Computed values

substitutional Mg on Al sites at the Σ3 (112)[11̄0] STGB in CsCl-structured RuAl, solute concentration per unit boundary area: 4.59 nm⁻²; r2SCAN; minimum Mg-Ru distance: 2.57 Å; minimum Mg-Al distance: 2.75 Å; Bader partial charge on the Mg solute: 1.59 e; grain boundary expansion relative to the clean boundary, measured along the boundary normal: 0.07 Å